Calculated properties

r²SCAN + Landauer transport run on asymmetric Σ33 CSL boundary in bcc Mo with interstitial O, planes (2̄ 1̄3 5)/(3̄ 3̄ 2), misorientation 33.6°, site ranked 37 of 90 by stability with a machine-learned interatomic potential (1 = most stable), 0.72 solute atoms/nm² (remark: this method missed its lab check on pure metals' clean boundaries) finished: solute contribution to the specific grain boundary resistance = 0.099 fΩ m², specific resistance (resistance × area) = 0.938 fΩ m², mean reflection coefficient for electrons arriving from the (2̄ 1̄3 5) grain = 53.6 %, mean reflection coefficient for electrons arriving from the (3̄ 3̄ 2) grain = 52.9 %, area-normalized Landauer conductance = 0.5678 ×10¹⁵ S/m²
r²SCAN + Landauer transport run on hydrogen at the symmetric [11̄0] tilt boundary Σ3 (112) of fcc copper, interstitial occupancy, solute areal density of 6.39×10¹⁴ cm⁻² (remark: this method missed its lab check on pure metals' clean boundaries; the solute changed the boundary's structure; may not be converged) finished: solute contribution to the specific grain boundary resistance = 0.174 fΩ m², specific resistance (resistance × area) = 0.279 fΩ m², mean electron reflectivity = 23.9 %, area-normalized Landauer conductance = 0.8573 ×10¹⁵ S/m²